Simulation summary

A Li dopant on a Mg site in magnesium monoxide (charge 0, spin 1/2, about C4v symmetry, nucleus: Mg with 6 O at 2.06 to 2.14 Å, 2.14 Å from the atom with the most spin, mean of 4 alike) was studied in PBEsol on HSE06 geometries (remark: HSE06, which gave the structure, may spread the hole too far), where its e²qQ/h for ²⁵Mg equals 0.57 MHz and its Voronoi atomic spin population ρ equals -0.003 electrons.